Cs4InVP4 (I222), +6.75% shear strain between [010] and [100]
functional: DFT-r2SCAN
calculated lowest direct bandgap: 0.567 eV

MoSnSe$_2$Te$_2$ (No. 187)
functional: PBE+rVV10L
volume per atom: 25.1 Å^3/atom

Sr4CuCoN4 (C2/m), under biaxial strain of +1% in the (001) plane
functional: DFT-r2SCAN
volume per atom: 18.5 Å^3/atom

Sn$_2$Cu$_3$Ni$_3$ (No. 25)
functional: DFT-PBEsol
volume per atom: 13.0 Å^3/atom